First-principles data

tetragonal Ge1 In1 Pd4 Pt1 [P4/mmm] by r2SCAN meta-GGA => volume 16.2 Å³/atom
monoclinic Ag6 Mg2 Zn3 [C2/m] by r2SCAN meta-GGA => volume 16.9 Å³/atom
monoclinic P2 Rb4 S6 [P2₁/c] by r²SCAN+rVV10 => volume 29.6 Å³/atom
orthorhombic Cu1 Ga2 Zr1 [Cmcm] by r2SCAN meta-GGA => volume 15.9 Å³/atom
Tl4Sb2S5 [Cm] by r²SCAN+rVV10 => volume 28.2 Å³/atom
trigonal Al8 La3 Y1 [P3m1] by r2SCAN meta-GGA => volume 21.9 Å³/atom
hexagonal Au2 Bi3 [P6₃/mmc] by r²SCAN+rVV10 => volume 27.0 Å³/atom
CuHgF3 [P-1] by r2SCAN meta-GGA => volume 15.8 Å³/atom